C replacing O, with added H, close to the interface of the a-SiO₂/a-InGaZnO₄ heterostructure, model no. 2, 3.4 Å deep in a-InGaZnO₄, measured from interface 2 by HSE06 (remark: one site in one model) -> net magnetic moment (spin only) in charge state +2 1 Bohr magnetons, largest Hirshfeld atomic magnetic moment, on C, in charge state +2 0.48 Bohr magnetons
an As dangling bond (backed by two Ga and one In) with added Cl near the interface of Al2O3 on In0.5Ga0.5As(110), 0.6 Å into the In0.5Ga0.5As from interface 1, the upper (110) face of In0.5Ga0.5As against Al2O3 by HSE06 (remark: one site in one model; the passivant doesn't stay bonded at the defect; the defect moves or rebonds away from this site; its depth differs with its charge) -> net magnetic moment (spin only) in charge state -2 0.00 Bohr magnetons, shortest bond length of the Cl atom, to Al, charge state -2 2.426 Å, IAO charge of the Cl atom, charge state -2 -0.17 e
interstitial O near the interface of amorphous HfO2 on amorphous SiO2, 1.3 Å into the amorphous HfO2 from interface 1, bonded to 3 Hf at charge +1, bonded to 1 Hf + 1 Si at charge -2 by HSE06 (remark: one site in one model; its depth differs with its charge) -> net magnetic moment (spin only) in charge state -1 1 Bohr magnetons, shortest bond length of the O atom, to Si, charge state -1 1.591 Å, IAO charge of the O atom, charge state -1 -0.84 e, largest Hirshfeld atomic magnetic moment, on O, in charge state -1 0.57 Bohr magnetons
H interstitial close to the Ge(001)/Al₂O₃ interface, 5.8 Å into the amorphous Al2O3 from interface 2, the lower (001) face of Ge against Al2O3, bonded to 1 O at charge +1, bonded to 2 Al at charge -1 by HSE06 (remark: one site in one model) -> net magnetic moment (spin only) in charge state +1 0.00 Bohr magnetons, shortest bond length of the H atom, to O, charge state +1 1.015 Å, IAO charge of the H atom, charge state +1 0.40 e
an O vacancy with added 2 F near the interface of SiO2 on Si(001) (model 3), 0.3 Å into the Si from interface 1 by HSE06 (remark: one site in one model) -> net magnetic moment (spin only) in charge state +1 1 Bohr magnetons, largest Hirshfeld atomic magnetic moment, on Si, in charge state +1 0.48 Bohr magnetons
one H atom on free-standing graphene with a Stone-Wales defect, at the transition state for passing through by HSE06-D3(BJ) on r2SCAN+rVV10 geometries (remark: bonds of the sheet break open) -> net spin moment 1 Bohr magnetons
missing O atom near the interface of a HfO₂ film on GaN(0001), 0.8 Å into amorphous HfO₂ from interface 1 (Ga face, (0001), of GaN), site bonded to 1 Ga + 2 Hf by HSE06 (remark: one site in one model) -> net magnetic moment (spin only) in charge state 0 0.00 Bohr magnetons, shortest Ga-Hf distance across the vacancy in charge state 0 3.08 Å
an As vacancy near the interface of pseudomorphic Al0.25Ga0.75As on GaAs(001), 0.7 Å into the GaAs from interface 1, at a site bonded to 4 Ga by HSE06 (remark: one site in one model; the defect moves or rebonds away from this site) -> net magnetic moment (spin only) in charge state -3 0.00 Bohr magnetons, d_min(Ga–Ga) across the vacancy, q = -3 2.41 Å
O vacancy with added 2 H near the interface of SiO₂ on 4H-SiC(112̄0), 0.6 Å deep in a-SiO₂, measured from interface 1 by HSE06 (remark: one site in one model) -> net magnetic moment (spin only) in charge state -2 0.00 Bohr magnetons
V_S–F complex near the a-HfO₂/1L-WS₂ interface, d = 1.5 Å from interface 1 into ML WS₂ by HSE06+D3(BJ) (remark: one site in one model; its depth differs with its charge) -> net magnetic moment (spin only) in charge state -2 1 Bohr magnetons, shortest bond length of the F atom, to Hf, charge state -2 1.944 Å, IAO charge of the F atom, charge state -2 -0.54 e, largest Hirshfeld atomic magnetic moment, on W, in charge state -2 0.46 Bohr magnetons
N on O's site near the interface of amorphous HfO2 on amorphous InGaZn4O7, 1.9 Å into the amorphous InGaZn4O7 from interface 2, at a site bonded to 1 Ga + 1 In + 2 Zn by HSE06 (remark: one site in one model) -> net magnetic moment (spin only) in charge state +2 1 Bohr magnetons, shortest bond length of the N atom, to O, charge state +2 1.374 Å, IAO charge of the N atom, charge state +2 -0.48 e, largest Hirshfeld atomic magnetic moment, on N, in charge state +2 0.64 Bohr magnetons
normal Si–Si bond plus one extra F atom near the interface of SiO₂ with Si₀.₇₅Ge₀.₂₅(001) pseudomorphically strained to Si, located in Si₀.₇₅Ge₀.₂₅, interface 1 at a distance of 1.6 Å by HSE06 (remark: one site in one model; its depth differs with its charge) -> net magnetic moment (spin only) in charge state 0 1 Bohr magnetons, shortest bond length of the F atom, to Si, charge state 0 1.636 Å, IAO charge of the F atom, charge state 0 -0.55 e, largest Hirshfeld atomic magnetic moment, on Ge, in charge state 0 0.27 Bohr magnetons
O interstitial near where SiO₂ meets the (11̄00) face of GaN, within the a-SiO₂ film, 0.7 Å away from interface no. 1, (2 Ga, 1 Si)-coordinated at net charge +2, (1 Ga, 1 Si)-coordinated at net charge -2 by HSE06 (remark: one site in one model; the defect moves or rebonds away from this site) -> net magnetic moment (spin only) in charge state +2 2 Bohr magnetons, shortest bond length of the O atom, to Si, charge state +2 1.676 Å, IAO charge of the O atom, charge state +2 -0.80 e, largest Hirshfeld atomic magnetic moment, on N, in charge state +2 1.08 Bohr magnetons
interstitial-type O defect near the boundary of non-crystalline HfO₂ on non-crystalline InGa₃Zn₂O₈, 1.0 Å into the amorphous InGa₃Zn₂O₈ layer from interface #2, charge-+2 geometry bonded to 1 Hf + 1 In + 2 O, charge--2 geometry bonded to 2 Hf + 1 In by HSE06 (remark: one site in one model) -> net magnetic moment (spin only) in charge state +1 1 Bohr magnetons, distance from the O atom to its nearest bonded neighbour, O, charge state +1 1.291 Å, IAO charge of the O atom, charge state +1 -0.20 e, largest Hirshfeld atomic magnetic moment, on O, in charge state +1 0.47 Bohr magnetons
an In vacancy with added 2 H near the interface of amorphous HfO2 on amorphous In2O3, 0.8 Å into the amorphous In2O3 from interface 1 by HSE06 (remark: one site in one model) -> net magnetic moment (spin only) in charge state +1 0.00 Bohr magnetons
Al vacancy near the SiO₂/Al₀.₂₅Ga₀.₇₅N interface, polar faces of Al₀.₂₅Ga₀.₇₅N, at 5.9 Å into Al₀.₂₅Ga₀.₇₅N off interface 1, the Al₀.₂₅Ga₀.₇₅N (0001) metal-polar face bordering SiO₂, with bonds to 4 N by HSE06 (remark: one site in one model; the defect moves or rebonds away from this site) -> net magnetic moment (spin only) in charge state +2 1 Bohr magnetons, d_min(N–N) across the vacancy, q = +2 1.42 Å, largest Hirshfeld atomic magnetic moment, on N, in charge state +2 0.59 Bohr magnetons
interstitial C near the interface of Al2O3 on 4H-SiC(0001), 3.1 Å into the amorphous Al2O3 from interface 1, the Si face, (0001), of 4H-SiC against Al2O3, bonded to 1 Al + 2 O at charge +2, bonded to 4 Al at charge -4 by HSE06 (remark: one site in one model; its depth differs with its charge) -> net magnetic moment (spin only) in charge state -2 0.00 Bohr magnetons, shortest bond length of the C atom, to O, charge state -2 1.627 Å, IAO charge of the C atom, charge state -2 -0.82 e
missing aluminum atom near the interface of Al₀.₅Ga₀.₅N coherently grown on GaN(0001), 3.5-Å depth in Al₀.₅Ga₀.₅N relative to interface 2, where Al₀.₅Ga₀.₅N meets the (0001̄) N-face of GaN, 4 bonds to N by HSE06 (remark: one site in one model; the defect moves or rebonds away from this site) -> net magnetic moment (spin only) in charge state +2 1 Bohr magnetons, d_min(N–N) across the vacancy, q = +2 1.42 Å, largest Hirshfeld atomic magnetic moment, on N, in charge state +2 0.59 Bohr magnetons
a P vacancy with added H near the interface of pseudomorphic In0.5Ga0.5As on InP(001), 2.3 Å into the InP from interface 1 by HSE06 (remark: one site in one model) -> net magnetic moment (spin only) in charge state 0 0.00 Bohr magnetons, shortest bond length of the H atom, to In, charge state 0 1.911 Å, IAO charge of the H atom, charge state 0 -0.17 e
V_O–H complex near the a-HfO₂/1L-MoS₂ interface, 1.1 Å deep in a-HfO₂, measured from interface 1 by HSE06+D3(BJ) (remark: one site in one model; the passivant doesn't stay bonded at the defect; a broken-symmetry spin state) -> net magnetic moment (spin only) in charge state 0 1 Bohr magnetons, shortest bond length of the H atom, to S, charge state 0 1.348 Å, IAO charge of the H atom, charge state 0 0.15 e, largest Hirshfeld atomic magnetic moment, on Mo, in charge state 0 0.70 Bohr magnetons
Co on W's site beside O on Se's site in free-standing monolayer 2H-WSe2 by HSE06 (remark: such sites, shapes and spins missed their lab check) -> total spin moment, charge state +1 2 Bohr magnetons, minimum Co–O distance for defect charge +1 2.25 Å, q_Bader(Co), charge state +1 0.83 e, minimum O–W distance for defect charge +1 1.99 Å, q_Bader(O), charge state +1 -1.14 e, total spin moment, charge state 0 3 Bohr magnetons
near-interface O dangling-bond defect (O bonded to two Al) with additional H in a-Al₂O₃/monolayer MoS₂, 1.3 Å deep in a-Al₂O₃, measured from interface 1 by HSE06+D3(BJ) (remark: one site in one model) -> net magnetic moment (spin only) in charge state 0 0.00 Bohr magnetons
an O vacancy near the interface of amorphous ZrO2 on amorphous Al2O3, 4.1 Å into the amorphous Al2O3 from interface 1, at a site bonded to 3 Al by HSE06 (remark: one site in one model) -> net magnetic moment (spin only) in charge state +1 1 Bohr magnetons, d_min(Al–Al) across the vacancy, q = +1 2.64 Å, largest Hirshfeld atomic magnetic moment, on Al, in charge state +1 0.30 Bohr magnetons
oxygen-vacancy–nitrogen complex near the interface of an amorphous Al₂O₃ film on amorphous InGaZnO₄, 0.7 Å deep in a-InGaZnO₄, measured from interface 2 by HSE06 (remark: one site in one model; the passivant doesn't stay bonded at the defect) -> net magnetic moment (spin only) in charge state +4 1 Bohr magnetons, shortest bond length of the N atom, to O, charge state +4 1.301 Å, IAO charge of the N atom, charge state +4 0.11 e, largest Hirshfeld atomic magnetic moment, on N, in charge state +4 0.56 Bohr magnetons